First-principles data

the gas-phase dissociative electron attachment e⁻ + SiMe(NEt2) → Si(NEt2)⁻ + CH3 by r2SCAN-D4//ωB97X-D3(BJ) (remark: not checked against measurements; a ground state's spin is unsure) => 0 K thermochemical threshold energy 2.51 eV
gas-phase ion-pair formation e⁻ + GaCl2(OiPr) → GaCl2⁻ + OiPr⁺ (rearranged) + e⁻ by r2SCAN-D4//ωB97X-D3(BJ) (remark: not checked against measurements) => 0 K thermochemical threshold energy 6.26 eV
dissociative electron attachment to gas-phase GeFI3 yielding GeFI2⁻ + I by CCSD(T)//ωB97X-D3(BJ) (remark: not checked against measurements) => 0 K thermochemical threshold energy -1.38 eV
F⁺ fragment ion production via e⁻ + MgF(OH) → Mg(OH) + F⁺ + 2e⁻ in the gas phase by r2SCAN-D4//ωB97X-D3(BJ) (remark: not checked against measurements) => 0 K thermochemical threshold energy 23.43 eV